- vacuum-separated ZrO$_{2}$ (100) slab containing 6 cation layers and constructed from the monoclinic structure (space group P21/c), 1 O per face in a 28 Å² surface unit cell, each replaced with 2 F: r²SCAN+rVV10 (remark: not checked against measurements) average bond length of surface F bonded to 1 cation 1.91 Å, ⟨q$_{Bader}$⟩ for surface F coordinated by 1 cation -0.68 e, average metal–fluorine bond distance for surface F bonded to 2 cations 2.11 Å, avg. Bader charge of surface F (CN = 2) -0.75 e, average metal–oxygen bond distance for surface O bonded to 2 cations 1.96 Å, avg. Bader charge of surface O (CN = 2) -1.19 e
- a free-standing (100) film of 2 cation layers cut from polar orthorhombic (Pca21) Hf0.5Zr0.5O2, polar axis c, Hf and Zr in alternate planes, with 2 × (O replaced by 2 F) on each face per 26 Å² cell: r²SCAN+rVV10 (remark: not checked against measurements) mean bond length of F bound to 1 cation (at the polarization's positive face) 1.90 Å, mean Bader charge of F bound to 1 cation (at the polarization's positive face) -0.67 e, average bond length of 2-fold coordinated F at the positive polar surface 2.09 Å, mean Bader charge q$_{B}$ of μ_2-F at the surface on the positive side of the polarization -0.73 e, average bond length of 3-fold coordinated O at the positive polar surface 2.11 Å, mean Bader charge q$_{B}$ of μ_3-O at the surface on the positive side of the polarization -1.32 e
- vacuum-separated HfO$_{2}$ (011) slab containing 8 cation layers and constructed from the monoclinic structure (space group P21/c), 3 HF adsorbed on each surface per 37 Å² cell: r²SCAN+rVV10 (remark: not checked against measurements) average bond length of surface F bonded to 1 cation 1.97 Å, ⟨q$_{Bader}$⟩ for surface F coordinated by 1 cation -0.73 e, average metal–fluorine bond distance for surface F bonded to 2 cations 2.12 Å, avg. Bader charge of surface F (CN = 2) -0.76 e, average metal–oxygen bond distance for surface O bonded to 3 cations 2.08 Å, avg. Bader charge of surface O (CN = 3) -1.30 e
- a free-standing (100) film of 8 cation layers cut from anatase (I41/amd) TiO2, 2×1 cell, with 4 HF taken up on each face per 72 Å² cell: r²SCAN+rVV10 (remark: not checked against measurements) average bond length of surface F bonded to 1 cation 1.80 Å, ⟨q$_{Bader}$⟩ for surface F coordinated by 1 cation -0.65 e, average metal–fluorine bond distance for surface F bonded to 2 cations 2.01 Å, avg. Bader charge of surface F (CN = 2) -0.73 e, average metal–oxygen bond distance for surface O bonded to 2 cations 1.83 Å, avg. Bader charge of surface O (CN = 2) -1.04 e